Computed values

Formula, Symmetry, Case, Theory, Density of states within about 0.4 eV of the Fermi energy [states/eV per atom], Near-E_F spin polarization [%], Total spin magnetic moment of the cell [Bohr magnetons], max. atomic spin moment m_s [Bohr magnetons]
ZrIrCo4 intermetallic, F-43m, "Zn-for-Co substitution, 1 in 16", OFR2, 1.141, -56.47, 22.52, 1.540